Computed values

compound; symmetry; case; theory; remark; result
FeIr₂Ni₈(110) surface; C2/m, monoclinic; 10.3 Å film; vdW-DF; doubtful: it includes the strain energy of another functional's geometry; surface energy 2.44 J/m2
RuIr₂Co(110) surface; P4/mmm, tetragonal; 3.8 Å film; DFT (r2SCAN); -; calculated band gap 0.00 eV
Sr₂PdO₄(010) surface; Pbam, orthorhombic; 14.6 Å film; r2SCAN+D3(BJ)-ATM; -; surface energy 1.74 J/m2
CdZn₄Te₅; I4̄, tetragonal; neutral missing Te atom (next to 1 Cd and 3 Zn), 30-atom cell; DFT (r2SCAN); -; "mean outward shift of the defect site's first shell of neighbours -0.127 Å; largest shift of a host atom 1.167 Å"
BaCuSbSe₃; P2₁/m, monoclinic; -; DFT (r2SCAN); -; formation energy -0.95 eV/atom
Sc₃GeS₂; P3̄m1, trigonal; substitutional Ta on the Sc site (next to 6 S), 3.7% Ta; DFT (PBEsol); -; density of states within about 0.4 eV of the Fermi level 0.477 states/eV per atom
TaNb₅Co₄Cu₂; I4/mmm, tetragonal; -; DFT (PBEsol); -; formation energy -0.03 eV/atom
MgRuCoSi(110) surface; F4̄3m, cubic; 12.3 Å film; HISS; doubtful: it includes the strain energy of another functional's geometry; surface energy 2.17 J/m2
Mo₃Ge₂Si₄; I4/mmm, tetragonal; -; DFT (PBEsol); -; volume 13.8 Å³/atom
Fe₅Co₂Pt₂Ni; P4mm, tetragonal; -; DFT (r2SCAN); -; volume 12.5 Å³/atom
SrGa₅; P6/mmm, hexagonal; -; DFT-LDA; -; density of states within about 0.2 eV of the Fermi level 0.435 states/eV per atom
Ti₃Cu₂(110) surface; I4/mmm, tetragonal; 8.7 Å film; DFT-LDA; -; density of states within about 0.2 eV of the Fermi level 1.055 states/eV per atom
Ag₂SnSe₃(010) surface; Fdd2, orthorhombic; 12.8 Å film; DFT-LDA; doubtful: it includes the strain energy of another functional's geometry; surface energy 0.45 J/m2
ZrO₂(110) surface; C2/m, monoclinic; 9.0 Å film; DFT-LDA; -; ionization energy 7.34 eV
Pt₇PdGe₃Si₅; Pm, monoclinic; neutral missing Ge atom (next to 2 Ge, 2 Pd and 4 Pt), 32-atom cell; r2SCAN+SOC; -; density of states within about 0.4 eV of the Fermi level 0.237 states/eV per atom
Ba3SnN; P63/mmc; -; vdW-DF3-opt2; doubtful: it includes the strain energy of another functional's geometry; formation energy -0.73 eV/atom
MgSc₂MnO₆(112̄0) surface; R3̄, rhombohedral; 7.9 Å film; HSEsol; -; calculated band gap 2.82 eV
YHfNi2Al4; Amm2; neutral Y vacancy, 32-atom cell; hybrid DFT (HSE06); -; density of states within about 0.4 eV of the Fermi level 0.340 states/eV per atom
BaCrP2O7; P-1; neutral Ba interstitial, 44-atom cell, from the pure elements; AM05; doubtful: it includes the strain energy of another functional's geometry; formation energy 1.99 eV
BaMg(110) surface; P4/mmm, tetragonal; 12.2 Å film; HSE12s; -; work function 2.49 eV
BaLa₂SnO₆; P2₁/c, monoclinic; -; HISS; -; calculated smallest direct gap 6.174 eV
PbSnSTe(010) surface; P2₁/m, monoclinic; 6.5 Å film; hybrid DFT (HSE06); -; calculated band gap 0.90 eV
RuIrPd; P3m1, trigonal; -; r2SCAN+SOC; -; calculated band gap 0.00 eV
UCuSb; P6₃/mmc, hexagonal; substitutional Ta on the U site, 1 in 12; DFT-LDA; doubtful: it includes the strain energy of another functional's geometry; substitution energy 0.32 eV